Calculated properties

Formula, Case, Theory, Remark, Result
oxidation of the Ge–Si bond in the SiGe cluster model Ge(OH)₃-SiH₃ by H₂O₂ in aqueous solution, "microsolvated by 3 additional H2O, c(etchant) = 1 mol/L, oxidation in multiple steps", r²SCAN-D4/SMD//B3LYP-D4, this method missed its lab check, "Gibbs energy of the third intermediate relative to the separated reactants (with the bond broken and nothing in its place, 25 °C) 20.7 kJ/mol; Gibbs energy of the fourth intermediate relative to the separated reactants (with the bond broken and nothing in its place, 25 °C) -20.9 kJ/mol; Gibbs energy of the fifth transition state relative to the separated reactants (Ge-O forms, O-O breaks and H transfer, 25 °C) 21.1 kJ/mol; free energy of the product complex with respect to the isolated reactants at 25 °C -424.7 kJ mol⁻¹"
low-density amorphous InGaZnO₄ (5.53 g/cm³), "O atom (neighbours Ga at 1.82 Å (which has 4 O), Zn at 1.99 Å (5 O), In at 2.09 Å (5 O); 2.48 Å from the defect) at an O vacancy holding one H (charge +1; as H on metal; the missing O was bonded to 1 In and 2 Ga; nearest metals Ga at 1.7 Å, In at 2.2 Å, Ga at 2.5 Å, Zn at 3.0 Å and Ga at 3.5 Å)", HSE06 on r²SCAN geometries, such values missed their lab check; a learned potential made the glass, C_Q (e²qQ/h) of ¹⁷O 5.71 MHz; asymmetry parameter η of the electric field gradient tensor 0.50
"free-standing HfO₂ slab (parent phase: antipolar orthorhombic Pbca, orientation: (010), cation layers: 6)", "indices based on a 10.0 × 5.2 × 5.0 Å unit cell, +3% in-plane biaxial strain, no adsorbates", one-shot HSE06 on r²SCAN+rVV10 orbitals and geometries, not checked against measurements, "surface energy σ (mean of both faces, relative to the equally strained crystal) 1.36 J/m²; energy above the unstrained bulk P21/c phase 507.9 meV per cation; energy of the equally strained parent crystal relative to the unstrained bulk monoclinic (P21/c) phase 130.9 meV per cation"
bare Ir(111) slab, "reaction Ru(tmm)(CO)3 → Ru(tmm)(CO)2* + CO* (Ru(tmm)(CO)3 = tricarbonyl(trimethylenemethane)ruthenium), surface cell area 1.02 nm²", optB88-vdW//r²SCAN+rVV10, r2SCAN+rVV10 missed its lab check on barriers, apparent barrier (transition state vs. separated reactants) -2.46 eV
an isolated pair of neutral O and Cr atoms, "lowest electronic state found, spin-unrestricted", scalar-relativistic r²SCAN, -, number of spin-up minus spin-down electrons with the atoms 0.9 Å apart 2; number of spin-up minus spin-down electrons with the atoms 1 Å apart 2; number of spin-up minus spin-down electrons with the atoms 1.1 Å apart 2; number of spin-up minus spin-down electrons with the atoms 1.2 Å apart 4; number of spin-up minus spin-down electrons with the atoms 1.3 Å apart 4; number of spin-up minus spin-down electrons with the atoms 1.4 Å apart 4
CH₃NH* → CH₃* + NH* on Ru(10-11), -, rev-vdW-DF2, not checked against measurements, reaction energy for separately adsorbed reactants and products -1.00 eV
pre-reaction complex for the gas-phase abstraction reaction Al(CH₃)₃ + H → Al(CH₂)(CH₃)₂ + H₂, calculated as a doublet, ωB97X-D3(BJ), -, r(C–H) of the scissile bond 1.09 Å; bond order (Mayer) of the C–H bond broken on going from reactants to products 0.95; H–H distance (bond formed in the reaction) 3.02 Å; Mayer bond index for the H-H bond formed by the reaction 0.00
clean Si(100)-p(2×2) with buckled dimers, "Sn atom (bonded to 4 N) of intact adsorbed Sn(NMe2)4, at a coverage of 0.85/nm²", r²SCAN on r²SCAN+rVV10 geometries, "at best metastable, as a reacted form is lower", initial-state Bader charge of Sn (no core hole) 1.91 e
"In-Ga-Zn oxide (amorphous, 2:1:2 metal atomic ratio)", "O atom (bonded to 2 In and 1 Zn; 2.84 Å from the defect) at an O vacancy (charge 0; the missing O was bonded to 3 In and 1 Ga; nearest metals Ga at 1.8 Å, In at 2.0 Å, In at 2.4 Å, In at 2.5 Å and Ga at 3.5 Å)", HSE06 on r²SCAN geometries, such values missed their lab check; a learned potential made the glass, C_Q (e²qQ/h) of ¹⁷O 6.25 MHz
the gas-phase dissociation GeH2(tBu)⁻ → GeH2⁻ + tBu, -, ωB97M-V//ωB97X-D3(BJ), not checked against measurements, ΔE_diss(0 K) 2.30 eV
gaseous Nb(NtBu)F3, name: (tert-butylimido)trifluoroniobium, ωB97X-D3(BJ), -, Hirshfeld partial charge on niobium 1.00 e; Hirshfeld partial charge of the tert-butylimido (NtBu) ligand -0.18 e; Hirshfeld atomic charge of each F -0.27 e
gaseous Al(SiH3)Cl⁺, "singlet, cation of: chloro(silyl)aluminium", ωB97X-D3(BJ), -, Al-Si internuclear distance 2.450 Å; Al-Cl internuclear distance 2.017 Å; θ(Cl–Al–Si) 180 degrees
S in place of one Ni atom 4.2 Å below the Al/Ni-terminated NiAl(110) surface, -, rev-vdW-DF2, this method missed its lab check on pure metals, substitution energy E_sub with μ_S = E(H₂S) − E(H₂) in the gas phase and μ_Ni from FM bulk Ni 2.32 eV
"TiN(111) terminated by a full O overlayer where the next N plane would sit, with one H per three O", "reaction Ru(tmm)(CO)3 → Ru(tmm)(CO)2* + CO (Ru(tmm)(CO)3 = tricarbonyl(trimethylenemethane)ruthenium) at a full inhibitor layer of trimethoxy(propyl)silane (bound by Si(nPr)(OMe)3 + H* → SiC5H13O2* + CH4O; 1.8 per nm²), less one molecule per cell,, surface cell area 1.62 nm²", optB88-vdW//r²SCAN+rVV10, not checked against measurements; other bonds change too, "final-state energy with products adsorbed, relative to reactants at infinite separation 0.02 eV; reaction energy to the fully separated products, referenced to the separated reactants 0.33 eV"
bromine transfer from adsorbed SiH₃Br to the Si-terminated (10-11) surface of hexagonal MoSi₂ to form adsorbed SiH₃, -, optB88-vdW//rev-vdW-DF2, the same calculation in rev-vdW-DF2 missed its lab check; the saddle is mainly another motion than the bond's breaking; further bonds break past the saddle, Ea from the adsorbed reactant 0.24 eV; transition-state energy relative to the gas-phase reactant -0.22 eV
"In-Ga-Zn oxide (amorphous, 4:1:1 metal atomic ratio)", "O atom (neighbours Zn at 1.91 Å (which has 4 O), In at 2.10 Å (6 O), In at 2.24 Å (5 O), In at 2.36 Å (6 O); 3.84 Å from the defect) at an O vacancy holding one H (charge -1; as H on metal; the missing O was bonded to 2 In and 2 Ga; nearest metals Ga at 1.8 Å, Ga at 2.2 Å, In at 2.3 Å, In at 2.3 Å and Ga at 3.4 Å)", HSE06 on r²SCAN geometries, "such values missed their lab check; a learned potential made the glass; the structure isn't a minimum in HSE06; it may ionize in a larger cell; metals trap two of the electrons, and in HSE06 such forms are almost never as stable as charge +1", C_Q (e²qQ/h) of ¹⁷O -4.67 MHz; asymmetry parameter η of the electric field gradient tensor 0.57